DFT results

At the hybrid DFT (HSE06) level, W on Ti's site in rutile TiO2 (P42/mnm) (charge 0, spin 1, about Cs symmetry, nucleus: Ti with 6 O at 1.88 to 2.01 Å, 2.89 Å from the atom with the most spin) (remark: not checked against measurements) shows a ⁴⁷Ti QCC of 19.2 MHz and an EFG asymmetry parameter η of 0.29.

According to PBEsol on HSE06 geometries, the N$_{O}$-Ti$_{In}$ complex in bixbyite In$_{2}$O$_{3}$ (charge +1, spin 1/2, on the In site with 6 O at a mean 2.19 Å, about C1 symmetry, nucleus: Ti with 5 O at 1.90 to 2.19 Å and 1 N at 2.02 Å, part of the defect, 2.02 Å from the atom with the most spin) (remark: not checked against measurements; this charge is never the stable one) has a ⁴⁷Ti QCC of -22.9 MHz.

According to r²SCAN on HSE06 geometries, the Si$_{N}$-Ti$_{Si}$ complex in β-Si$_{3}$N$_{4}$ (P6$_{3}$/m, #176) (charge +2, spin 3/2, on the N site with 3 Si at a mean 1.74 Å, about Cs symmetry, nucleus: Ti with 5 N at 2.34 to 2.75 Å and 3 Si at 2.56 to 2.66 Å, part of the defect and with the most spin) (remark: not checked against measurements; the ground state is unsure) has a ⁴⁷Ti QCC of -26.1 MHz.

According to DD-PBE0 on HSE06 geometries, Au on Ti's site in tetragonal SrTiO3 (I4/mcm) (charge 0, spin 1/2, about C1 symmetry, nucleus: Ti with 6 O at 1.83 to 2.02 Å, 3.95 Å from the atom with the most spin) (remark: not checked against measurements; this charge is never the stable one; some of the distortion may be the host's own) has a ⁴⁷Ti QCC of -19.0 MHz.

According to DD-PBE0 on HSE06 geometries, the N$_{O}$-Ti$_{Hf}$ complex in baddeleyite-type HfO$_{2}$ (charge 0, spin 1/2, on the O site with 3 Hf at a mean 2.08 Å, about C1 symmetry, nucleus: Ti with 6 O at 1.87 to 2.29 Å and 1 N at 1.95 Å, part of the defect, 1.95 Å from the atom with the most spin) (remark: not checked against measurements; this charge is never the stable one) has a ⁴⁷Ti QCC of -29.2 MHz.

According to DD-PBE0 on HSE06 geometries, the Mg$_{Hf}$-Ti$_{Hf}$ complex in ZrHfO$_{4}$ (Pc, #7) (polar orthorhombic phase, Hf and Zr in alternate (001) planes, charge -1, spin 1/2, about C1 symmetry, nucleus: Ti with 7 O at 1.78 to 2.57 Å, part of the defect, 3.8 Å from the atom with the most spin) (remark: not checked against measurements; this charge is never the stable one) has a ⁴⁷Ti QCC of -31.4 MHz.